Simulation summary

Within HSE06 on r2SCAN geometries, an O atom (bonded to 3 In and 1 Ga; 2.74 Å from the defect) at an O vacancy holding one H (charge -1; as H on metal; the missing O was bonded to 2 In and 2 Zn; nearest metals Zn at 1.9 Å, In at 2.0 Å, In at 2.5 Å, Zn at 2.8 Å and In at 3.5 Å) in amorphous phase of InGaZnO4 (270 K/ps quench) (remark: such values missed their lab check; a learned potential made the glass; metals trap two of the electrons, and in HSE06 such forms are almost never as stable as charge +1; includes a lasting rearrangement of the glass) is found to have a ¹⁷O QCC (C_Q) of -3.46 MHz.